Computed values

[r2SCAN] Sc-Ir-Pt compound Sc4Ir2Pt [R-3m, No. 166], neutral Sc vacancy (VSc) (13-fold site), simulation box of 28 atoms: average displacement of first-nearest-neighbor atoms away from the defect site = -0.047 Å, max. displacement of host atoms = 0.206 Å